Calculated properties

According to HSE06, AmI3 (R-3) has a calculated band gap of 1.11 eV.